DFT results

cadmium telluride [No. 216], Hg replacing Cd at the coherent twin interface with (111) twin plane, a rotation twin, charge 0 / DFT (r2SCAN) / Bader charge on Hg at the site closest to the fault plane 0.21 e / shortest interatomic distance from Hg at the site adjacent to the fault plane (closest site) 2.85 angstrom / mercury Bader net charge away from the fault (bulk-like site) 0.20 e / dNN(Hg) far from the fault 2.848 angstrom / relaxation volume at a bulk-like site far from the fault plane 0.5 Å³